Computed values

Si, Ti_i center, charge 0, spin 1, about C3v symmetry, nucleus: Si with 4 Si at 2.33 to 2.36 Å, 4.8 Å from the atom with the most spin, mean of 3 alike
functional: HSE
remark: the ground state is unsure; the isotropic part lacks core polarization
isotropic ²⁹Si hyperfine parameter A_iso: -15.3 MHz
²⁹Si anisotropic hyperfine parameter b (with A∥ = a + 2b): -0.47 MHz

3C-SiC [F-43m], B on C's site next to B on C's site, 3C polytype, charge +1, spin 1/2, about Cs symmetry, nucleus: Si with 3 C at 1.88 to 1.89 Å and 1 B at 1.96 Å, 1.96 Å from the atom with the most spin, mean of 2 alike
functional: r²SCAN on HSE06 geometries
remark: probably depends on the cell's size; the isotropic part lacks core polarization
isotropic ²⁹Si hyperfine parameter A_iso: 9.44 MHz
²⁹Si anisotropic hyperfine parameter b (with A∥ = a + 2b): -3.57 MHz